Calculated properties

Task: estimate the HSE06+D3(BJ) result for V_O near the interface of amorphous HfO₂ deposited on monolayer WSe₂ (2.0 Å from interface 1 on the amorphous HfO₂ side) (remark: one site in one model; one charge is only metastable; the defect moves or rebonds away from this site; includes a wider rearrangement of the stack; a lower structure may be missing; this method missed its lab check).
Answer: transition level above valence band of monolayer WSe2 (+2/+1) 2.08 eV and transition level above valence band of monolayer WSe2 (+2/0) 1.84 eV